At the transition-state theory on optB88-vdW//r2SCAN+rVV10 level, the reaction [C4H9S]* + Ru(EtCp)2 → EtCp* + [C4H9S]Ru(EtCp) (Ru(EtCp)2 = bis(ethylcyclopentadienyl)ruthenium) at a full inhibitor layer of butanethiol (bound by BuSH → C4H9S* + ½ H2; 5.9 per nm²), less one molecule per cell, on clean Cu(100) (1.01 nm² cell, gas at 10 Pa) (remark: not checked against measurements; a higher saddle may lie on the way; an inhibitor lifts off the surface, over an unknown barrier; crowded by its periodic images; from a constrained structure, not a true saddle; includes a rearrangement of the surface; the reference layer relaxed to a lower form; the separated products may be too high; the top may be a constrained point on the way into the layer; with estimated vibrations) shows a log10 of the net rate per site in s⁻¹, ignoring competing reactions (150 °C) of -30.7, a log10 of the net rate per site in s⁻¹, ignoring competing reactions (250 °C) of -24.0 and a log10 of the net rate per site in s⁻¹, ignoring competing reactions (350 °C) of -19.5.
At the transition-state theory on ωB97M-V//r2SCAN+rVV10 level, the reaction Hf(NMe2)4 → HfC8H24N4(H)* (in which the surface's O-H bond parts, with what it took from the surface in brackets; Hf(NMe2)4 = tetrakis(dimethylamido)hafnium) at a full inhibitor layer of 1-hexyne (bound by BuCCH + OH* → C6H9* + H2O; 5.0 per nm²), less one molecule per cell, on amorphous HfO2 with 6.7 OH/nm² (1.19 nm² cell, gas at 10 Pa) (remark: not checked against measurements; from a constrained structure, not a true saddle; one patch of a glass that a learned potential made; the product can fall back, so it assumes a further step that takes 1 s; the top may be a constrained point on the way into the layer; with estimated vibrations) shows a log10 of the net rate per site in s⁻¹, ignoring competing reactions (150 °C) of -7.0, a log10 of the net rate per site in s⁻¹, ignoring competing reactions (250 °C) of -9.7 and a log10 of the net rate per site in s⁻¹, ignoring competing reactions (350 °C) of -11.5.
According to transition-state theory on HSE06-D3(BJ)//r2SCAN+rVV10, the reaction O-H* + RuCpEt(CO)2 → O-Ru(C5H5)(CO)2* + C2H6 (RuCpEt(CO)2 = dicarbonyl(cyclopentadienyl)(ethyl)ruthenium) at a full inhibitor layer of acetic acid (bound by AcOH + OH* → C2H3O2* + H2O; 3.4 per nm²), less one molecule per cell, on amorphous SiO2 with 4.1 OH/nm² (1.45 nm² cell, gas at 10 Pa) (remark: not checked against measurements; one patch of a glass that a learned potential made; the slab has a lower form; with estimated vibrations) has a log10 of the net rate per site in s⁻¹, ignoring competing reactions (150 °C) of -11.9, a log10 of the net rate per site in s⁻¹, ignoring competing reactions (250 °C) of -9.9 and a log10 of the net rate per site in s⁻¹, ignoring competing reactions (350 °C) of -8.5.
At the transition-state theory on r2SCAN+rVV10 level, the reaction HfCp2Cl2 → Hf(C5H5)2Cl* + Cl* (HfCp2Cl2 = dichlorobis(cyclopentadienyl)hafnium) at a full inhibitor layer of butanethiol (bound by BuSH → C4H9S* + ½ H2; 6.1 per nm²), less one molecule per cell, on clean W(110) (1.48 nm² cell, gas at 10 Pa) (remark: not checked against measurements; a product has no bond to the surface, and might desorb; from a constrained structure, not a true saddle; its electronic state is in doubt; the product can fall back, so it assumes a further step that takes 1 s; the reference layer relaxed to a lower form; with estimated vibrations) shows a log10 of the net rate per site in s⁻¹, ignoring competing reactions (150 °C) of -20.5, a log10 of the net rate per site in s⁻¹, ignoring competing reactions (250 °C) of -19.5 and a log10 of the net rate per site in s⁻¹, ignoring competing reactions (350 °C) of -18.7.
According to transition-state theory on r2SCAN+rVV10, the reaction [C2H6N]* + Mo(cht)(CO)3 → [C2H6N]Mo(cht)(CO)2* + CO (Mo(cht)(CO)3 = tricarbonyl(cycloheptatriene)molybdenum) at a full inhibitor layer of bis(dimethylamino)dimethylsilane (bound by SiMe2(NMe2)2 → SiC4H12N* + C2H6N*; 1.1 per nm²), less one molecule per cell, on bare TiN(100) slab (1.78 nm² cell, gas at 10 Pa) (remark: not checked against measurements; a spectator ligand has slipped on or left its metal; an unconfirmed saddle; other bonds change too; with estimated vibrations) has a log10 of the net rate per site in s⁻¹, ignoring competing reactions (150 °C) of -22.5, a log10 of the net rate per site in s⁻¹, ignoring competing reactions (250 °C) of -15.7 and a log10 of the net rate per site in s⁻¹, ignoring competing reactions (350 °C) of -11.1.